r2SCAN predicts that SnIBr [Pnma] has a shear modulus of elasticity of 6 GPa and a modulus of elasticity in tension of 15 GPa.
r2SCAN predicts that Sc3MgCO3 [Pm-3m, No. 221] has a reflectance difference between polarizations at 555 nm of 0 points.
PBEsol+U gives Mo2NaKO4 [C2/m, No. 12] (remark: without LO-TO splitting) a highest-frequency Γ mode without LO–TO splitting of 527 cm⁻¹.
r2SCAN predicts that Sn7GeO16 [Immm] has a volumetric mass density of 6.84 g/cc, an energy relative to competing phases of 20 meV/atom and an atomization energy per atom of 4.85 eV per atom.
r2SCAN predicts that Y4Ba3O9 [P6322, No. 182] has a compression modulus of 109 GPa.
r2SCAN gives Mg9Y [Cmmm, No. 65] a shear modulus of elasticity of 21 GPa and a modulus of elasticity in tension of 54 GPa.
r2SCAN+rVV10 predicts that MoO3 [C2/m, No. 12] has a volumetric mass density of 4.47 g/cc, an energy relative to competing phases of 71 meV/atom and an atomization energy per atom of 5.66 eV per atom. When MoO3 (molybdite, orthorhombic, Pnma) is measured, the density is 4.692 g/cm³ (294 K). When MoO3 (orthorhombic, Pnma) is measured, the cohesive energy is 2136 kJ/mol (atomization energy at 0 K).
r2SCAN+U gives V4Ta2O9 [P-3c1, No. 165] a formation enthalpy of -2.64 eV per atom.